Computed values

tetragonal La₂ScAlO₆ (space group P4/mmm)
functional: DFT-PBE
volume: 12.3 Å³/atom

rhombohedral InGaAl₂Se₆ (space group R3)
functional: DFT-PBE
lattice constant a: 6.634 Å
lattice constant c: 17.88 Å
density: 5.207 g/cm³
mean distance to the nearest neighbour: 2.581 Å
shortest distance from Se to its first shell of neighbours: 2.553 Å
longest distance from Se to its first shell of neighbours: 2.845 Å

K2ClBr (space group R-3m), +1.5% uniaxial strain along [11-20]
functional: SevenNet-l3i5+D3(BJ) (machine-learned potential)
volume: 33.1 Å³/atom

orthorhombic SiSn (space group Fmmm), -3.6% (010) biaxial strain, out-of-plane dimension fixed
functional: DFT-PBEsol
energy relative to the unstrained cell: 34.67 meV/atom
mean in-plane stress, positive in tension: -5.856 GPa